We ran HSE06 on trigonal B2PS [P-3m1] and found that its theoretical least direct gap is 3.17 eV.
We ran r2SCAN+rVV10 on monoclinic Cu5GaO3S [P2_1/c] and found that its theoretical least direct gap is 0.51 eV.
We ran r2SCAN on orthorhombic BaAlRhO4 [Pmmn] and found that its theoretical least direct gap is 2.09 eV.
We ran HSE06 on cubic Ge3N4 [I-43d] and found that its theoretical least direct gap is 3.46 eV.
We ran HSE06 on Li4Mn(PO4)P [P-421m] and found that its theoretical least direct gap is 2.91 eV, its density is 2.65 g/cm³ and its energy above competing phases is 29 meV/atom.
When Ti2RuO7 [Cmc21] is calculated with r2SCAN+rVV10, the theoretical least direct gap is 1.16 eV.
We ran HSE06 on tetragonal VAs2O4 [P4_2/mbc] and found that its theoretical least direct gap is 1.90 eV.
We ran HSE06 on hexagonal Al5C3N [P6_3mc] and found that its theoretical least direct gap is 2.45 eV.
When RbFeO2 [R-3c] is calculated with r2SCAN+U, the theoretical least direct gap is 3.75 eV.
We ran r2SCAN+rVV10 on orthorhombic AlCrO4F [Cmc2_1] and found that its theoretical least direct gap is 2.86 eV.
When triclinic La12Cu5AlSi3Se9S19 [P1] is calculated with HSE06, the theoretical least direct gap is 2.77 eV.
We ran r2SCAN+rVV10 on triclinic MoSe3 [P1] and found that its theoretical least direct gap is 1.25 eV.
When monoclinic Cs7KTl4Mn4Br12Cl12 [C2] is calculated with HSE06, the theoretical least direct gap is 1.12 eV.
When orthorhombic MgHg2Se3 [Imm2] is calculated with HSE06, the theoretical least direct gap is 0.97 eV.
We ran r2SCAN on orthorhombic Sr2Mg3O5 [Pmmn] and found that its theoretical least direct gap is 4.15 eV.
When Ba2GaSe3 [C2/m] is calculated with r2SCAN, the theoretical least direct gap is 1.59 eV.
When orthorhombic Li2BeO2 [Ibam] is calculated with HSE06, the theoretical least direct gap is 7.54 eV.
We ran r2SCAN+U on triclinic HoCr2O5 [P-1] (remark: 4f levels left out) and found that its theoretical least direct gap is 0.86 eV.
When Cs5Li3Al6TiF30 [Cm] is calculated with HSE06, the theoretical least direct gap is 7.02 eV.
We ran r2SCAN on monoclinic Cu4Nb3WO12 [Cm] and found that its theoretical least direct gap is 0.50 eV and its theoretical band gap with spin-orbit coupling is 0.31 eV.
We ran r2SCAN+U+rVV10 on orthorhombic MnSnVO6 [Pbcn] and found that its theoretical least direct gap is 1.16 eV.
We ran r2SCAN+rVV10 on B5AsN4 [P21] and found that its theoretical least direct gap is 0.50 eV.
When KBaZnInO4 [I-4] is calculated with r2SCANh, the theoretical least direct gap is 3.13 eV, the theoretical band gap with spin-orbit coupling is 3.13 eV, the density is 5.29 g/cm³ and the energy above competing phases is 99 meV/atom.
When SrB2O3(OH)2 [P21] is calculated with HSE06, the theoretical least direct gap is 7.20 eV.